silicon-I, Mg_i, in its lowest form at each charge | DD-r2SCAN (remark: unreliable, as a carrier is only weakly bound) | isotropic elastic dipole in charge state 0 (positive for lattice expansion) 6.2 eV